First-principles data

## alpha-quartz SiO2 (space group P3_221), defect pair of a N-for-O substitution and interstitial Na (N_O–Na_i), charge -1, spin 1/2, about C1 symmetry, nucleus: O with 2 Si at 1.63 Å, 4.08 Å from the atom with the most spin
r2SCAN on HSE06 geometries results
remark: this charge is never the stable one; in a test radical the isotropic part was over 25% off the all-electron value
¹⁷O isotropic hyperfine coupling constant: -13.8 MHz
axial component of the ¹⁷O hyperfine tensor, (A∥ − A_iso)/2: -0.85 MHz

## aqueous [Co(C2H7NO)2(H2O)2]³⁺, octahedral, singlet, ligand bound by 2 alcohol OH and 2 amine N, protonated at coordinated alcohol O ×2; ligand, in any protonation state: ethanolamine
ωB97M-V/SMD//B3LYP-D4 with no outer waters results
lowest Wiberg bond order from Co to the ligand's alcohol OH: 0.28
highest Wiberg bond order from Co to the ligand's alcohol OH: 0.35
minimum Co–N(amine) Wiberg bond order: 0.50
highest Co–amine N Wiberg bond index to the ligand: 0.52
minimum Co–water Wiberg bond order: 0.27
greatest Co–O_w Wiberg index among the water ligands: 0.34